Simulation summary

Within r2SCAN with a full core hole, an O atom (neighbours Ga at 1.89 Å (which has 4 O), Zn at 1.97 Å (3 O), Zn at 2.09 Å (5 O), In at 2.16 Å (5 O); 2.58 Å from the defect) at an O vacancy (charge +2; the missing O was bonded to 2 In and 2 Zn; nearest metals In at 2.2 Å, In at 2.3 Å, Zn at 2.4 Å, Zn at 2.8 Å and Zn at 3.0 Å) in amorphous In-Ga-Zn oxide (In:Ga:Zn = 3:1:1) (remark: such values missed their lab check; a learned potential made the glass) is found to have a shift of the onset of the O K-edge absorption (relative to the same atom without the defect) of -0.22 eV and a shift of the centroid of the O K-edge absorption (relative to the same atom without the defect) of -0.09 eV.
An O atom (neighbours Zn at 1.99 Å (which has 4 O), In at 2.08 Å (5 O), In at 2.08 Å (5 O); 2.75 Å from the defect) at an O vacancy (charge 0; the missing O was bonded to 1 In and 2 Ga; nearest metals Ga at 1.6 Å, Ga at 1.6 Å, In at 2.1 Å, Zn at 3.2 Å and In at 3.2 Å) in amorphous In-Ga-Zn-O (In:Ga:Zn = 2:1:1) was studied in r2SCAN with half a core hole (remark: such values missed their lab check; a learned potential made the glass), where its shift of the onset of the O K-edge absorption (relative to the same atom without the defect) equals -0.54 eV and its shift of the centroid of the O K-edge absorption (relative to the same atom without the defect) equals -0.26 eV.
A hydroxyl's O at interstitial H (charge +1) in low-density amorphous InGaZnO4 (4.75 g/cm³) was studied in LAK with a full core hole on r2SCAN geometries (remark: such values missed their lab check; a learned potential made the glass; some sites include a lasting rearrangement of the glass), where its shift of the onset of the O K-edge absorption (relative to the same atom without the defect, mean over the 3 sites where it's bonded to 2 In) equals 1.99 eV, its shift of the onset of the O K-edge absorption (relative to the same atom without the defect, mean over the 3 sites where it's bonded to 2 In and 1 Zn) equals 2.14 eV, its shift of the onset of the O K-edge absorption (relative to the same atom without the defect, mean over the 6 sites where it's bonded to 1 In and 2 Zn) equals 2.00 eV, its shift of the centroid of the O K-edge absorption (relative to the same atom without the defect, mean over 16 sites) equals 0.81 eV, its shift of the centroid of the O K-edge absorption (relative to the same atom without the defect, lowest of 16 sites) equals 0.49 eV and its shift of the centroid of the O K-edge absorption (relative to the same atom without the defect, highest of 16 sites) equals 1.36 eV.
Within r2SCAN with a full core hole, an O atom (neighbours Ga at 1.90 Å (which has 5 O), Ga at 1.94 Å (4 O), Zn at 2.18 Å (4 O), In at 2.25 Å (5 O); 1.91 Å from the defect) at an O vacancy (charge +2; the missing O was bonded to 3 Ga; nearest metals Ga at 1.9 Å, Ga at 1.9 Å, Ga at 2.4 Å, Zn at 2.7 Å and Zn at 3.1 Å) in amorphous In-Ga-Zn-O (In:Ga:Zn = 1:3:2) (remark: such values missed their lab check; a learned potential made the glass) is found to have a shift of the onset of the O K-edge absorption (relative to the same atom without the defect) of 0.81 eV and a shift of the centroid of the O K-edge absorption (relative to the same atom without the defect) of -0.02 eV.
Within r2SCAN with half a core hole, an O atom (of a hydroxyl; neighbours Zn at 2.14 Å (which has 5 O), In at 2.18 Å (6 O), In at 2.37 Å (6 O); H at 0.967 Å; 0.97 Å from the defect) at interstitial H (charge +1; as a hydroxyl; nearest metals Zn at 2.5 Å, Zn at 2.6 Å, In at 2.7 Å, In at 2.8 Å and Ga at 2.9 Å) in amorphous In-Ga-Zn-O (In:Ga:Zn = 1:1:2) (remark: such values missed their lab check; a learned potential made the glass; includes a lasting rearrangement of the glass) is found to have a shift of the onset of the O K-edge absorption (relative to the same atom without the defect) of 2.12 eV and a shift of the centroid of the O K-edge absorption (relative to the same atom without the defect) of 1.49 eV.
Within LAK with a full core hole on r2SCAN geometries, an O atom (of a hydroxyl; neighbours In at 2.18 Å (which has 5 O), In at 2.25 Å (5 O), In at 2.29 Å (6 O); H at 1.007 Å; 1.01 Å from the defect) at interstitial H (charge +1; as a hydroxyl; nearest metals In at 2.5 Å, In at 2.7 Å, In at 2.7 Å, Ga at 2.8 Å and Ga at 2.9 Å) in indium gallium oxide (amorphous, 3 In per 1 Ga) (remark: such values missed their lab check; a learned potential made the glass; includes a lasting rearrangement of the glass) is found to have a shift of the onset of the O K-edge absorption (relative to the same atom without the defect) of 2.00 eV and a shift of the centroid of the O K-edge absorption (relative to the same atom without the defect) of 1.51 eV.
Within LAK with a full core hole on r2SCAN geometries, an O atom (neighbours Zn at 2.00 Å (which has 5 O), In at 2.03 Å (5 O), In at 2.05 Å (4 O); 2.31 Å from the defect) at an O vacancy (charge +2; the missing O was bonded to 2 In and 2 Zn; nearest metals In at 2.1 Å, Zn at 2.6 Å, Zn at 2.6 Å, In at 2.7 Å and Zn at 3.2 Å) in indium zinc oxide (amorphous, 1 In per 3 Zn) (remark: such values missed their lab check; a learned potential made the glass; includes a lasting rearrangement of the glass) is found to have a shift of the onset of the O K-edge absorption (relative to the same atom without the defect) of -1.20 eV and a shift of the centroid of the O K-edge absorption (relative to the same atom without the defect) of 0.08 eV.
An O atom (neighbours In at 2.10 Å (which has 5 O), In at 2.21 Å (6 O), In at 2.21 Å (6 O); 2.48 Å from the defect) at an O vacancy (charge +2; the missing O was bonded to 3 In; nearest metals In at 2.5 Å, In at 2.7 Å, In at 2.8 Å, In at 2.9 Å and In at 3.6 Å) in amorphous-phase In2O3 was studied in r2SCAN with a full core hole (remark: such values missed their lab check; a learned potential made the glass), where its shift of the onset of the O K-edge absorption (relative to the same atom without the defect) equals -0.45 eV and its shift of the centroid of the O K-edge absorption (relative to the same atom without the defect) equals -0.21 eV.
Within r2SCAN with half a core hole, an O atom (of a hydroxyl; neighbours In at 2.15 Å (which has 6 O), In at 2.19 Å (6 O), In at 2.37 Å (5 O); H at 0.971 Å; 0.97 Å from the defect) at interstitial H (charge +1; as a hydroxyl; nearest metals In at 2.6 Å, In at 2.6 Å, In at 2.7 Å, In at 2.8 Å and Zn at 3.5 Å) in amorphous In-Ga-Zn-O (In:Ga:Zn = 5:1:6) (remark: such values missed their lab check; a learned potential made the glass; includes a lasting rearrangement of the glass) is found to have a shift of the onset of the O K-edge absorption (relative to the same atom without the defect) of 2.55 eV and a shift of the centroid of the O K-edge absorption (relative to the same atom without the defect) of 1.92 eV.
Within r2SCAN with a full core hole, an O atom (of a hydroxyl; neighbours Ga at 1.92 Å (which has 4 O), Ga at 1.99 Å (5 O); H at 0.981 Å; 0.98 Å from the defect) at interstitial H (charge +1; as a hydroxyl; nearest metals Ga at 2.4 Å, Ga at 2.4 Å, Ga at 2.7 Å, Ga at 2.8 Å and Ga at 3.2 Å) in amorphous In-Ga-Zn-O (In:Ga:Zn = 1:2:1) (remark: such values missed their lab check; a learned potential made the glass; includes a lasting rearrangement of the glass) is found to have a shift of the onset of the O K-edge absorption (relative to the same atom without the defect) of 0.85 eV and a shift of the centroid of the O K-edge absorption (relative to the same atom without the defect) of 0.76 eV.
Within LAK with a full core hole on r2SCAN geometries, an O atom (neighbours Zn at 1.96 Å (which has 4 O), In at 2.12 Å (5 O), In at 2.13 Å (5 O), In at 2.23 Å (5 O); 3.53 Å from the defect) at an O vacancy (charge +2; the missing O was bonded to 4 In; nearest metals In at 1.8 Å, In at 2.3 Å, In at 2.7 Å, In at 2.7 Å and In at 3.4 Å) in indium zinc oxide (amorphous, 1 In per 1 Zn) (remark: such values missed their lab check; a learned potential made the glass; the structure isn't a minimum in HSE06; includes a lasting rearrangement of the glass) is found to have a shift of the onset of the O K-edge absorption (relative to the same atom without the defect) of 0.16 eV and a shift of the centroid of the O K-edge absorption (relative to the same atom without the defect) of 0.24 eV.
Within LAK with a full core hole on r2SCAN geometries, the O atom (of those within 4 Å) whose 1s level changes most at an O vacancy (charge 0) in amorphous In-Ga-Zn-O (In:Ga:Zn = 1:3:6) (remark: such values missed their lab check; a learned potential made the glass; some sites may ionize in a larger cell; some sites include a lasting rearrangement of the glass) is found to have a shift of the onset of the O K-edge absorption (relative to the same atom without the defect, mean over 17 sites) of -0.32 eV, a shift of the onset of the O K-edge absorption (relative to the same atom without the defect, lowest of 17 sites) of -0.90 eV, a shift of the onset of the O K-edge absorption (relative to the same atom without the defect, highest of 17 sites) of 0.39 eV, a scatter (1σ) of the shift of the onset of the O K-edge absorption (over 17 sites) of 0.31 eV, a shift of the onset of the O K-edge absorption (relative to the same atom without the defect, mean over the 3 sites where it's bonded to 2 Ga and 1 Zn) of -0.27 eV and a shift of the onset of the O K-edge absorption (relative to the same atom without the defect, mean over the 6 sites where it's bonded to 1 Ga and 3 Zn) of -0.39 eV.
Within LAK with a full core hole on r2SCAN geometries, an O atom (of a hydroxyl; neighbours Ga at 1.85 Å (which has 4 O), Ga at 1.94 Å (5 O); H at 1.008 Å; 1.01 Å from the defect) at interstitial H (charge +1; as a hydroxyl; nearest metals Ga at 2.2 Å, Ga at 2.3 Å, Ga at 2.6 Å, Ga at 2.9 Å and Ga at 2.9 Å) in amorphous-phase Ga2O3 (remark: such values missed their lab check; a learned potential made the glass; includes a lasting rearrangement of the glass) is found to have a shift of the onset of the O K-edge absorption (relative to the same atom without the defect) of 1.67 eV and a shift of the centroid of the O K-edge absorption (relative to the same atom without the defect) of 1.13 eV.